Calculated properties

Task: estimate the PBEsol ΔSCF on r2SCAN+rVV10 geometries result for a surface Pt atom (bonded to 9 Pt, and to Mo of the adsorbate; 0.2 Å above the adsorbate-free surface's top heavy atom) beside the adsorbed product of the step MoF6 → MoF5* + F* on clean (111) surface of platinum (coverage 0.94 × 10¹⁴ cm⁻²) (remark: its lab check passed, but had no case like this; the program warned about the relaxation's electronic state; the product may have lower forms).
Answer: binding energy of the Pt 4f7/2 photoemission line (zero at the Fermi level, calibrated using one measured line) 71.57 eV and Pt 4f7/2 CLS relative to the substrate component 0.51 eV